Simulation summary

| Crystal | Symmetry | Theory | Maximum n-type thermoelectric figure of merit at 900 K (κ$_L$ scaled from 300 K) |
|---|---|---|---|
| MgCdO2 | R-3m | derived from AMSET without the carriers' screening of phonons (r2SCAN's bands fitted to HSE06's, with spin-orbit coupling), and from the phonons' Boltzmann equation (r2SCAN) | 0.0755 |
| ZnPdF6 | R-3 | derived from AMSET without the carriers' screening of phonons (r2SCAN's bands fitted to HSE06's, with spin-orbit coupling), and from the phonons' Boltzmann equation (r2SCAN+rVV10) | 0.079 |
| B$_2$AsP | I$\bar{4}$2d | derived from AMSET without the carriers' screening of phonons (r2SCAN's bands fitted to HSE06's, with spin-orbit coupling), and from the phonons' Boltzmann equation (r2SCAN+rVV10) | 0.137 |
| Zn$_5$SeS$_4$ | I$\bar{4}$m2 | derived from AMSET without the carriers' screening of phonons (r2SCAN's bands fitted to HSE06's, with spin-orbit coupling), and from the phonons' Boltzmann equation (r2SCAN) | 0.080 |
| HgZnS2 | R3m | derived from AMSET without the carriers' screening of phonons (r2SCAN's bands fitted to HSE06's, with spin-orbit coupling), and from the phonons' Boltzmann equation (r2SCAN) | 0.536 |
| In$_4$Se$_3$S | P6$_3$mc | derived from AMSET without the carriers' screening of phonons (r2SCAN's bands fitted to HSE06's, with spin-orbit coupling), and from the phonons' Boltzmann equation (r2SCAN+rVV10) | 0.18 |
| BiAsO4 | I41/a | derived from AMSET without the carriers' screening of phonons (r2SCAN's bands fitted to HSE06's, with spin-orbit coupling), and from the phonons' Boltzmann equation (r2SCAN) | 0.397 |
| BaIn$_4$Se$_7$ | Pmn2$_1$ | derived from AMSET without the carriers' screening of phonons (r2SCAN's bands fitted to HSE06's, with spin-orbit coupling), and from the phonons' Boltzmann equation (r2SCAN+rVV10) | 0.7 |